Simulation summary

We ran r2SCAN on HSE06 geometries on the V(O)-Sc(Hf) complex in HfZrO4 (Pc, #7) (polar orthorhombic phase, Hf and Zr in alternate (001) planes, charge 0, spin 1/2, on the O site with 2 Hf and 1 Zr at a mean 2.11 Å, about C1 symmetry, nucleus: Sc with 6 O at 2.11 to 2.29 Å, part of the defect, 3.91 Å from the atom with the most spin) (remark: not checked against measurements) and found that its eQV_zz/h at the ⁴⁵Sc nucleus is -25.2 MHz.